compound	system	method	remark	result
unsupported 5-cation-layer (111) slab cleaved from ferroelectric o-Hf₀.₅Zr₀.₅O₂ (Pca21)	polarization along the c axis, alternating Hf/Zr layers, coverage of 1 HF per 45 Å² on each surface	r²SCAN+rVV10	not checked against measurements	layer-averaged bond length for cation layer 1 (layer 1 at the positive polar face) 2.110 Å; layer-averaged bond length for cation layer 2 (layer 1 at the positive polar face) 2.132 Å; layer-averaged bond length for cation layer 3 (layer 1 at the positive polar face) 2.129 Å; layer-averaged bond length for cation layer 4 (layer 1 at the positive polar face) 2.128 Å; layer-averaged bond length for cation layer 5 (layer 1 at the positive polar face) 2.115 Å
unsupported 8-cation-layer (011) slab cleaved from ferroelectric o-HfO₂ (Pca21)	polar c axis, 37 Å² surface cell with 4 H₂O adsorbed per face and 1 H⁺ moved from the P+ face to the P− face	r²SCAN+rVV10	not checked against measurements	layer-averaged bond length for cation layer 1 (layer 1 at the positive polar face) 2.105 Å; layer-averaged bond length for cation layer 2 (layer 1 at the positive polar face) 2.139 Å; layer-averaged bond length for cation layer 3 (layer 1 at the positive polar face) 2.130 Å; layer-averaged bond length for cation layer 4 (layer 1 at the positive polar face) 2.132 Å; layer-averaged bond length for cation layer 5 (layer 1 at the positive polar face) 2.131 Å; layer-averaged bond length for cation layer 6 (layer 1 at the positive polar face) 2.132 Å
unsupported 8-cation-layer (101) slab cleaved from ferroelectric o-ZrO₂ (Pca21)	polar along c, F⁻ addition (positive face) paired with O-to-F exchange (negative face), 1 of each per cell, in-plane area 37 Å²	r²SCAN+rVV10	not checked against measurements	layer-averaged bond length for cation layer 1 (layer 1 at the positive polar face) 2.075 Å; layer-averaged bond length for cation layer 2 (layer 1 at the positive polar face) 2.168 Å; layer-averaged bond length for cation layer 3 (layer 1 at the positive polar face) 2.160 Å; layer-averaged bond length for cation layer 4 (layer 1 at the positive polar face) 2.150 Å; layer-averaged bond length for cation layer 5 (layer 1 at the positive polar face) 2.146 Å; layer-averaged bond length for cation layer 6 (layer 1 at the positive polar face) 2.147 Å